First-principles data

crystal; symmetry; case; method; remark; result; lab value
GaSb; F-43m; -; PBEsol; -; lattice constant a 6.113 angstrom; a = 6.095 Å (diamond-like)
bare Mo(110) surface; -; band of the Mo-C stretch of C bonded to three Mo, O and Ru (one mode per cell) at the reacting site after the step Ru(dmbd)(CO)3 → Ru(dmbd)(CO)2* + CO* (dmbd = 2,3-dimethylbutadiene), A_cell = 1.1 nm²; PBEsol; "such values missed their lab check in r2SCAN+rVV10; the product may have lower forms"; harmonic wavenumber 474 cm⁻¹; -
elementary step Al(CH3)3Cl* + * → Al(CH3)3* + Cl* on Ni(111); -; -; harmonic transition-state theory on r2SCAN+rVV10//rev-vdW-DF2; "the same calculation in rev-vdW-DF2 missed its lab check on barriers; a bond is so stretched that an adsorbate may be little more than its pieces; further bonds break past the saddle"; "log₁₀ of the forward rate constant k_f (s⁻¹) at 200 °C 11.7; log₁₀ of the forward rate constant k_f (s⁻¹) at 300 °C 11.9; log₁₀ of the forward rate constant k_f (s⁻¹) at 400 °C 12.1"; -
α-gallium nitride; -; Si_{Ga}-Cd_{Ga} complex, charge +1, spin 1/2, about C1 symmetry, nucleus: Si with 4 N at 1.74 to 1.80 Å, part of the defect, 3.92 Å from the atom with the most spin; HSE06; the isotropic part lacks core polarization; "weakest principal silicon-29 hyperfine coupling 1.07 MHz; middle principal silicon-29 HFC value by magnitude 1.57 MHz; largest-magnitude principal component of A(²⁹Si) 1.66 MHz"; -
Ga-Zn-O in the amorphous phase (Ga:Zn at. ratio 2:1); -; "Ga atom (bonded to 4 O; 3.57 Å from the defect) at an O vacancy holding two H (charge +2; as one H on metal and a hydroxyl; the missing O was bonded to 2 Ga and 1 Zn; nearest metals Ga at 1.7 Å, Zn at 2.0 Å, Ga at 2.5 Å, Zn at 2.9 Å and Ga at 3.1 Å)"; LAK on r2SCAN geometries; "such values missed their lab check; a learned potential made the glass; includes a lasting rearrangement of the glass"; ⁷¹Ga quadrupolar coupling constant C_Q 9.4 MHz; -
rutile (titanium dioxide); -; Ru_{Ti} defect, total magnetic moment 1 μB for q = +3 and 2 μB for q = +2; HSE06; "depends on the cell's size; the host also self-traps holes; from an extrapolated curve; such barriers missed their lab check, and real ones can be far lower"; "classical hole-capture energy barrier from the crossing of the configuration-coordinate curves, initial charge +2 0.04 eV; activation barrier for capture of a hole at charge +2, Marcus model 0.04 eV"; -
Ge(100)-(2×1), with one H on each dimer atom; -; "C atom (in C4H10AlO; bonded to 3 H and C; one of 2 alike) of the adsorbed product of the step Ge-H* + AlMe2(OiPr) → Ge-AlMe(OiPr)* + CH4, coverage 0.78 per nm²"; PBEsol ΔSCF on r2SCAN+rVV10 geometries; "not checked against measurements; the product may have lower forms"; ΔE_B(C 1s) vs. C bonded to 3 H and C in AlMe2(OiPr)(g) -1.01 eV; -
wurtzite aluminum nitride; -; Pt_{i} defect, charge state q = 0; r2SCAN + T-matrix; not checked against measurements; lowest frequency of resonant phonon scattering, identified from phase shifts, sharp or broad 1.7 THz; -
intergranular diffusion of N along the Σ5 (310)[001] symmetrical tilt boundary in fcc Rh; -; -; r2SCAN; this method missed its lab check; "interstitial N migration energy along [001] 0.55 eV; interstitial N migration energy along [1-30] 0.96 eV"; -
Si(100)-(2×1) slab fully I-capped at the dimers, one I per dimer atom; -; etch step (*Si)2(*SiI)SiI + I(g) → Si-I-Si, with the radical bridging the two atoms whose bond has parted (I• breaking the Si-Si back bond), A = 1.18 nm² per surface cell; r2SCAN+rVV10; "includes the strain of a crowded layer; other bonds change too; without the halogen atom's spin-orbit coupling"; difference in zero-point vibrational energy between the product and the separated reactants 0.00 eV; -
amorphous In-Zn oxide (In:Zn = 5:1); -; "O atom (neighbours Zn at 1.86 Å (which has 4 O), Zn at 2.01 Å (5 O), In at 2.12 Å (5 O), In at 2.27 Å (5 O); 2.72 Å from the defect) at an O vacancy (charge 0; the missing O was bonded to 2 In and 2 Zn; nearest metals In at 1.6 Å, Zn at 1.9 Å, In at 2.2 Å, Zn at 2.7 Å and In at 3.8 Å), 1 eV broadening, energy scale calibrated to ZnO's measured peak"; LAK with a full core hole on r2SCAN geometries; "not checked against measurements; a learned potential made the glass; it may ionize in a larger cell"; "oxygen K-edge photoabsorption cross section at peak 1 of 2 1.01 Mb; oxygen K-edge photoabsorption cross section at peak 2 of 2 0.62 Mb"; -
zinc-blende GaAs; F-43m; interstitial As, net spin 0 μB at charge +1 and 1 μB at charge 0, in a metastable form at charge 0; DD-r2SCAN + one-dimensional multiphonon theory with HSE06 coupling; "one vibration describes it poorly; other routes probably dominate; such values missed their lab check badly, and real capture can be far faster"; σ_n(T = 300 K) for direct multiphonon capture of an electron at a defect of charge +1 1.5e-16 cm²; -
monoclinic ZrO2; P21/c; Cl on O's site next to Ge on Zr's site, charge 0, spin 1/2, on the O site with 3 Zr at a mean 2.09 Å, about C1 symmetry, nucleus: O with 1 Ge at 1.82 Å and 2 Zr at 2.06 to 2.17 Å, 1.82 Å from the atom with the most spin; DD-PBE0 on HSE06 geometries; this charge is never the stable one; "isotropic part of the ¹⁷O hyperfine tensor -32.8 MHz; ¹⁷O dipolar hyperfine coupling T (A∥ = a_iso + 2T) -8.62 MHz; ¹⁷O quadrupolar coupling constant C_Q -4.01 MHz; N↑ − N↓ in the atom's Voronoi cell 0.050 electrons"; -
IrAl; No. 221; randomly distributed substitutional Cl on Ir sites, 12% of Ir sites, equivalent to 6.1 per 100 total lattice sites; r2SCAN on PBEsol geometries; "many defects may have changed form on relaxing; not fully relaxed"; "approximate percentage of the projected density of states at E_F on Ir atoms 91 %; approximate percentage of the projected density of states at E_F on Al atoms 6 %; approximate percentage of the projected density of states at E_F on Cl atoms 4 %"; -
hydroxylated α-Al2O3(1-102) surface with 4.1 terminal and 4.1 bridging OH groups per nm²; -; "surface Al atom (bonded to 5 O, and to N of the adsorbate; 1.6 Å below the adsorbate-free surface's top heavy atom) beside intact adsorbed pyridine, adsorbed at a surface density of 0.82 × 10¹⁴ per cm²"; r2SCAN+rVV10; -; "Al-O bond length (min) 1.79 angstrom; length of the longest aluminum–oxygen bond 2.03 angstrom; surface–adsorbate Al–N bond length 2.03 angstrom"; -
clean mixed-dimer InP(001)-2×4; -; "reaction As(CH3)3(g) → As(CH3)2* + CH3* (dissociative adsorption; As(CH3)2 goes to the P atom and CH3 to the In atom) at the two atoms of one dimer (bare In and bare P), lateral cell size 2.77 nm²"; r2SCAN+rVV10; this method missed its lab check on barriers; "forward barrier from the adsorbed state 1.93 eV; E(TS) − E(separated reactants) 1.02 eV; barrier ΔE‡ to the back reaction 1.93 eV"; -
In-Zn-O in the amorphous phase (In:Zn at. ratio 1:1); -; "O atom (bonded to 4 Zn; 2.79 Å from the defect) at an O vacancy holding one H (charge +1; as H on metal; the missing O was bonded to 1 In and 2 Zn; nearest metals Zn at 1.8 Å, In at 2.1 Å, Zn at 2.4 Å, Zn at 3.4 Å and Zn at 3.5 Å)"; r2SCAN; "such values missed their lab check; a learned potential made the glass; the structure isn't a minimum in HSE06"; "¹⁷O quadrupolar coupling constant C_Q 3.14 MHz; EFG tensor asymmetry 0.52"; -
In2O3 in the amorphous phase; -; "In atom (neighbours O at 2.11, 2.14, 2.14, 2.19 and 2.35 Å; nearest metal In at 3.09 Å; 2.5 Å from the defect) at an O vacancy holding one H (charge 0; as H on metal; the missing O was bonded to 4 In; nearest metals In at 2.4 Å, In at 2.5 Å, In at 2.5 Å, In at 2.5 Å and In at 2.6 Å)"; HSE06 on r2SCAN geometries; "a learned potential made the glass; it may ionize in a larger cell; this form is never the stable one in HSE06"; "s-projected atomic spin population (PAW sphere) 0.019 electrons; on-site p spin magnetisation within the PAW radius 0.020 electrons; local d spin magnetization in the PAW sphere 0.010 electrons"; -
4H-silicon carbide; No. 186; Ga_{Si}-Cl_{C} complex, 4H polytype, charge +1, spin 1/2, on the hexagonal site of C and the hexagonal site of Si, about Cs symmetry, nucleus: Si with 4 C at 1.87 to 1.90 Å, 3.15 Å from the atom with the most spin, mean of 2 alike; DD-PBE0 on HSE06 geometries; the isotropic part lacks core polarization; "²⁹Si isotropic hyperfine coupling constant -23.9 MHz; silicon-29 dipolar hyperfine coupling constant (A∥ − A_iso)/2 -1.45 MHz"; -
Ga-Zn-O in the amorphous phase (Ga:Zn at. ratio 5:1); -; "O atom (bonded to 3 Ga; 3.41 Å from the defect) at interstitial H (charge -1; as a hydroxyl; nearest metals Ga at 2.5 Å, Ga at 2.5 Å, Ga at 2.5 Å, Zn at 2.6 Å and Ga at 3.2 Å)"; r2SCAN; "such values missed their lab check; a learned potential made the glass; metals trap two of the electrons"; "¹⁷O quadrupolar coupling constant C_Q 4.55 MHz; EFG tensor asymmetry 0.40"; -
dissociation of adsorbed Si3H8 into adsorbed SiH3SiHSiH3 and adsorbed H on the Si-terminated (011) surface of MnP-type RhSi (b < a < c setting) precovered with 8.8 Cl per nm²; -; lateral cell area: 1.58 nm²; RPBE//rev-vdW-DF2; "an adsorbed state may be short-lived; the barrier may be far too high, as the path may not begin at the reactant's lowest pose; the layer rearranges into a higher form than its reference, and a lower one may exist; the barrier may be too low, as DFT didn't follow the whole path"; transition-state energy relative to the separately adsorbed products 1.92 eV; -
densified form of amorphous SiO2; -; reaction Si-O + NH3 → Si-NH2 + H-O of one molecule with one Si-O bond, for one 1.63 Å Si–O bond selected for low product energy, attacked Si coordinated by 4 O, leaving O by 2 Si, Si–O–Si angle 138°; r2SCAN on r2SCAN+rVV10 geometries; "barely checked against measurements; the glass is a bond-switching model; other bonds change too; probably about 0.2 eV too low, to judge by coupled cluster on molecules; includes the molecule's move from another atom, where it may react more easily"; energy barrier relative to the most stable pre-reaction complex at the bond 0.81 eV; -
copper (Cu); No. 225; zinc impurity atom on the (111) facet, Zn adatom at an fcc hollow site on the terrace, unreconstructed vicinal (557) surface, A-type steps, terrace width 12.4 Å, one Zn per 7.6 Å of step length; PBEsol; -; "height relative to the unrelaxed terrace 1.85 angstrom; minimum Zn-Cu distance 2.41 angstrom"; -
ZrAl; No. 63; Cl at a vacancy of Al near Al on Zr's site; r2SCAN; may depend on the cell's size; "relaxation volume in a 192-site supercell -5.2 Å^3; distance from the point-defect atom to the closest zirconium atom 2.47 angstrom"; -
amorphous 2:1:2 indium-gallium-zinc oxide; -; O atom (neighbours Zn at 1.92 Å (which has 4 O), Zn at 2.00 Å (4 O), In at 2.05 Å (6 O)), melt-quench model no. 7, without defects; r2SCAN ΔSCF; "not checked against measurements; a learned potential made the glass"; XPS chemical shift ΔE_b of the O 1s level relative to its mean in the defect-free film -0.64 eV; -
(110) face of zinc-blende ZnS covered with one H2S per outermost zinc atom, with one in three molecules dissociated into SH and H; -; "band of the bend of SH bonded to Si and Zn (mixed with the rock of CH3 bonded to Si; the higher in wavenumber of 2 such; one mode per cell) at the reacting site after the step S-H* + SiMe3(NMe2) → S-SiMe3* + HNMe2, A_cell = 1.2 nm²"; PBEsol; "not checked against measurements; the product may have lower forms"; surface-normal component of the infrared intensity per cell 0.9 km/mol; -
amorphous In-Ga oxide (In:Ga = 1:1); -; "O atom (of a hydroxyl; neighbours Ga at 1.92 Å (which has 4 O), Ga at 1.98 Å (4 O); H at 0.977 Å; 0.98 Å from the defect) at interstitial H (charge +1; as a hydroxyl; nearest metals Ga at 2.4 Å, Ga at 2.5 Å, Ga at 2.5 Å, Ga at 2.6 Å and In at 3.2 Å)"; r2SCAN; "not checked against measurements; a learned potential made the glass; without the cell's charged background, about 0.2 eV higher per unit of positive charge; with the core hole its sign may differ"; "initial-state O 1s core-level shift (CLS) from the mean O binding energy in the defect-free film 1.05 eV; initial-state ΔBE(O 1s) vs. the same atom without the defect 0.86 eV"; -
β-Si3N4; P63/m; C on Si's site next to Ge on Si's site, charge +1, spin 1/2, about C1 symmetry, nucleus: Ge with 4 N at 1.80 to 1.90 Å, part of the defect, 3.34 Å from the atom with the most spin; HSE06; the isotropic part lacks core polarization; "principal HFCC A(⁷³Ge), smallest in magnitude 1.28 MHz; germanium-73 hyperfine tensor eigenvalue with the middle absolute value 1.50 MHz; principal component of A(⁷³Ge) with the largest absolute value 1.64 MHz"; -
ordered Mg0.5Zn0.5O; No. 26; Fe_{Zn} defect, chemically ordered alloy, elemental reservoirs (Δμ_i = 0 for all species); HSE06; "a hybrid suits this metal reservoir poorly; not checked against measurements"; "defect formation energy at mid-gap -0.90 eV; equilibrium charge state for a mid-gap Fermi level 1 e; defect formation energy of the +1 charge state for E_F at the valence band edge -2.83 eV; defect formation energy of the 0 charge state for E_F at the valence band edge 0.15 eV"; -
inward diffusion of C at the Ni-terminated δ-Ni2Si(100) surface; -; axes b < a < c, 1.9 C atoms/nm², from its most stable site up to 2.15 Å deep to that 2.15 to 4.3 Å deep; rev-vdW-DF2; "not checked against measurements; the saddle leads to a state with a displaced host atom"; "overall energy barrier without zero-point correction 1.58 eV; ZPE correction to E_a 0 eV; attempt frequency at 300 °C 4.8e+12 s⁻¹"; -
tantalum hemicarbide (Ta2C); No. 164; antimony diffusion by exchange with a vacancy, substitutional on the Ta site, paired with V_Ta; optB86b-vdW on r2SCAN geometries; "not checked against measurements; activation energies built on it missed their lab check"; "migration barrier within the (001) plane 4.96 eV; upper-bound activation energy for migration in three dimensions 6.61 eV; maximum saddle-point energy of the dopant-moving jumps, with the lowest dopant–vacancy pair as zero 4.96 eV"; -
InSb (F-43m) at a substitutional Ca doping level of 4.5×10²⁰ cm⁻³ (In-site dopant fraction x = 3.12%); -; ordered doping with neutral centers, lattice parameters constrained to undoped r2SCAN+rVV10 values, excluding spin-orbit coupling; HSE06 on r2SCAN geometries; this method missed its lab check; calculated doped-minus-undoped band gap difference using the host-like band edges 0.070 eV; -